As dangling bond backed by one each of Al, Ga and In, with an S atom added, near the interface of Al2O3 on As-terminated In0.5Ga0.5As(001), in In0.5Ga0.5As, 0.8 Å from the lower As-terminated In0.5Ga0.5As(001)/Al2O3 interface (no. 2) by r²SCAN (remark: one site in one model; one charge is only metastable; a lower structure may be missing; the passivant also bonds to other atoms; the same calculation in HSE06 missed its lab check) => trap energy E_T − E_V for the +1/0 transition, with respect to the In0.5Ga0.5As valence band -0.27 eV